r2SCAN-D4//ωB97X-D3(BJ) run on the gas-phase ion-pair formation e⁻ + Al(C5Me5)Me2 → AlMe2⁺ + C5Me5⁻ + e⁻ (remark: not checked against measurements) finished: minimum energy thermochemically required for the reaction at 0 K = 8.13 eV
B2GP-PLYP-D3(BJ)//ωB97X-D3(BJ) run on dissociative electron attachment to gas-phase GaH3(THF) yielding H⁻ and GaH2(THF), thf: tetrahydrofuran (remark: not checked against measurements) finished: minimum energy thermochemically required for the reaction at 0 K = 2.98 eV
r2SCAN-D4//ωB97X-D3(BJ) run on gas-phase dissociative ionization e⁻ + SnH2Et2 → SnH2Et⁺ + C2H5 + 2 e⁻ (remark: not checked against measurements) finished: minimum energy thermochemically required for the reaction at 0 K = 9.54 eV
r2SCAN-D4//ωB97X-D3(BJ) run on dissociative electron attachment to gas-phase Zn(SiH3) giving SiH3⁻ and Zn (remark: not checked against measurements) finished: minimum energy thermochemically required for the reaction at 0 K = -0.58 eV
B2GP-PLYP-D3(BJ)//ωB97X-D3(BJ) run on electron-induced dipolar dissociation of gaseous BClI into I⁻ and BCl⁺ (remark: not checked against measurements) finished: minimum energy thermochemically required for the reaction at 0 K = 8.79 eV
B2GP-PLYP-D3(BJ)//ωB97X-D3(BJ) run on electron-induced dipolar dissociation of gaseous RuO2Cl2 into O⁻ and RuOCl2⁺ (remark: not checked against measurements; spin-contaminated) finished: minimum energy thermochemically required for the reaction at 0 K = 12.75 eV
CCSD(T)//ωB97X-D3(BJ) run on dissociative (e,2e) ionization of gas-phase In(OH2) to H2O⁺ and neutral In (remark: not checked against measurements) finished: minimum energy thermochemically required for the reaction at 0 K = 12.65 eV
ωB97M-V//ωB97X-D3(BJ) run on electron-impact dissociative attachment of YI3 gas forming YI2 and I⁻ (remark: not checked against measurements) finished: minimum energy thermochemically required for the reaction at 0 K = 0.90 eV
ωB97M-V//ωB97X-D3(BJ) run on the gas-phase dissociative electron attachment e⁻ + GeH2Et2 → GeH2Et⁻ + C2H5 (remark: not checked against measurements) finished: minimum energy thermochemically required for the reaction at 0 K = 1.69 eV
r2SCAN-D4//ωB97X-D3(BJ) run on the gas-phase dissociative electron attachment e⁻ + SiMe3Br → SiMe3⁻ + Br (remark: not checked against measurements) finished: minimum energy thermochemically required for the reaction at 0 K = 3.57 eV
PBE0-D3(BJ)//ωB97X-D3(BJ) run on dissociative ionization of gaseous CFCl2Br into CFCl2 + Br⁺ + 2 e⁻ by electron impact finished: minimum energy thermochemically required for the reaction at 0 K = 14.17 eV
PBE0-D3(BJ)//ωB97X-D3(BJ) run on dissociative electron capture by gaseous GeF(NH2)3 to give Ge(NH2)3⁻ and atomic fluorine (remark: not checked against measurements) finished: minimum energy thermochemically required for the reaction at 0 K = 4.05 eV
r2SCAN-D4//ωB97X-D3(BJ) run on the gas-phase dissociative ionization e⁻ + TiF4(CO) → TiF4 + CO⁺ + 2 e⁻ (remark: not checked against measurements) finished: minimum energy thermochemically required for the reaction at 0 K = 13.97 eV
PBE0-D3(BJ)//ωB97X-D3(BJ) run on dissociative ionization of gaseous ZnCl2 into ZnCl + Cl⁺ + 2 e⁻ by electron impact (remark: not checked against measurements) finished: minimum energy thermochemically required for the reaction at 0 K = 17.29 eV
PBE0-D3(BJ)//ωB97X-D3(BJ) run on gas-phase dissociative electron attachment e⁻ + nBuOH → CH2CH2OH⁻ + C2H5, parent molecule: 1-butanol (remark: not checked against measurements) finished: minimum energy thermochemically required for the reaction at 0 K = 3.09 eV
PBE0-D3(BJ)//ωB97X-D3(BJ) run on gas-phase electron-impact dissociative ionization e + HfHCl2 → HfCl2⁺ + H + 2e (remark: not checked against measurements) finished: minimum energy thermochemically required for the reaction at 0 K = 10.42 eV
CCSD(T)//ωB97X-D3(BJ) run on the gas-phase dissociative electron attachment e⁻ + BClI2 → BClI⁻ + I (remark: not checked against measurements) finished: minimum energy thermochemically required for the reaction at 0 K = 1.54 eV
r2SCAN-D4//ωB97X-D3(BJ) run on electron-induced dipolar dissociation of gaseous GeF(NH2)3 into F⁻ and Ge(NH2)3⁺ (remark: not checked against measurements) finished: minimum energy thermochemically required for the reaction at 0 K = 8.38 eV
r2SCAN-D4//ωB97X-D3(BJ) run on dissociative ionization of gaseous ZnF(NH2) into Zn(NH2) + F⁺ + 2 e⁻ by electron impact (remark: not checked against measurements) finished: minimum energy thermochemically required for the reaction at 0 K = 22.86 eV
r2SCAN-D4//ωB97X-D3(BJ) run on gas-phase dissociative ionization e⁻ + GeMe2(tBu) → GeMe(tBu)⁺ + CH3 + 2 e⁻ (remark: not checked against measurements) finished: minimum energy thermochemically required for the reaction at 0 K = 9.34 eV
r2SCAN-D4//ωB97X-D3(BJ) run on gas-phase dissociative electron attachment e⁻ + Sn(OH)(Me-amd) → Sn(Me-amd)⁻ (rearranged) + OH, Me-amd: N,N'-dimethylacetamidinato (remark: not checked against measurements; a ground state's spin is unsure) finished: minimum energy thermochemically required for the reaction at 0 K = 3.64 eV
ωB97M-V//ωB97X-D3(BJ) run on gas-phase dissociative electron attachment e⁻ + nBuSH → CH2CH2SH + C2H5⁻, parent molecule: 1-butanethiol (remark: not checked against measurements) finished: minimum energy thermochemically required for the reaction at 0 K = 3.93 eV
PBE0-D3(BJ)//ωB97X-D3(BJ) run on gas-phase dissociative electron attachment e⁻ + Hacac → CH3CCHC(O)CH3⁻ + OH, parent molecule: acetylacetone (enol) (remark: not checked against measurements) finished: minimum energy thermochemically required for the reaction at 0 K = 3.80 eV
ωB97M-V//ωB97X-D3(BJ) run on dissociative ionization of gaseous CHBrI into CHBr + I⁺ + 2 e⁻ by electron impact (remark: not checked against measurements; a ground state's spin is unsure) finished: minimum energy thermochemically required for the reaction at 0 K = 12.62 eV